Computed values

Within PBEsol, Ta3WMo2 (Amm2) is found to have a density of states within about 0.4 eV of the Fermi level of 0.677 states/eV per atom and an energy of mixing from W2Mo and Ta2Mo in the Fmmm structure of -35.44 meV/atom.
Within rev-vdW-DF2, a sheet of orthorhombic GeS (Pnma) (3 layers) is found to have a mean distance to the nearest neighbour of 2.445 Å, a height between the outermost atoms of 13.18 Å and a mean spacing of the layers of 5.276 Å.